r2SCAN molecular dynamics predicts that the recoil ejection of C from the surface of diamond(111), with one H on each top C atom (kick along the outward normal to the C atom, which has 4 C-C bonds to the surface and lies 1.59 Å below the highest atom, 0.88 nm² cell at 0 K, one trajectory after a recoil of 25.55 eV) has a peak restoring force on C of 12.63 eV/Å, a height gained by the carbon atom at the force maximum of 1.51 Å, an outgoing angle θ_out measured from the normal as the C gets clear of the surface of 5 deg, a lateral kinetic energy of the C atom as it clears the surface of 0.01 eV, a slab kinetic energy at the moment of C escape of 6.32 eV and a displacement of the most displaced slab atom as the carbon atom clears the surface of 0.27 Å.